Q: What does r2SCAN0 give for ordered Al$_{0.5}$Ga$_{3.5}$C$_3$ in Pm?
A: The median of the energy distribution of optical transitions is 6.873 eV.

Q: What does PBEsol+SOC give for CsLiI2 in P4/nmm?
A: The calculated smallest direct gap is 3.606 eV.

Task: estimate the r2SCAN+D3(BJ) result for ZrSeHI in R3m.
Answer: mean atomic volume 21 Å³ per atom

Q: What does HSE06 hybrid DFT give for a (110)-oriented surface of Mg$_3$AgCu$_2$ in P4/mmm (6.6-Å-thick slab)?
A: The calculated band gap is 0.0 eV.

Task: estimate the TM result for NbCo$_2$Sn in Pmma.
Answer: DOS within ~0.4 eV of E$_F$ 0.630 states/eV per atom, spin polarization P close to the Fermi level -17.22 % and maximum local spin moment 0.795 Bohr magnetons

Task: estimate the AM05 result for MnRuRhGe in F$\bar{4}$3m.
Answer: calculated band gap 0.0 eV

Q: What does r2SCAN meta-GGA give for Ga substituting for Zn (site 1 of 2) in CdZn2S3 in R3m (1 in 8)?
A: The a-axis lattice constant is 3.940 Å, the lattice parameter c is 29.15 Å, the average distance from the impurity site to the 4 nearest atoms is 2.444 Å and the atomic volume change ΔΩ/Ω$_0$ is 1.714 %.

Q: What does r2SCAN meta-GGA give for the (110) surface of Mg2NF in I41/amd (5.9 Å film)?
A: The calculated smallest direct gap is 1.120 eV.